a-Ga29Ge13Se58 (at.%) by r²SCAN+rVV10 (remark: a learned potential made the glass; this method failed its lab check; its conductivities tend to be low) → Allen–Feldman thermal conductivity κ_AF at 300 K 0.223 W/m-K, thermal diffusivity at 300 K 0.153 mm²/s
a-Y0.7Al0.11Zr0.1Hf0.09O1.324N0.181 by r²SCAN+rVV10 (remark: a learned potential made the glass; this method failed its lab check; its conductivities tend to be low) → Allen–Feldman thermal conductivity κ_AF at 300 K 0.885 W/m-K, thermal diffusivity at 300 K 0.383 mm²/s